{"compound": "ordered AlP0.25As0.75", "space_group": "#121", "method": "WC", "electron band mass [m_0]": 0.30}
{"compound": "GaAl4As3P2", "space_group": "R3m", "method": "HSE06", "electron band mass [m_0]": 0.32}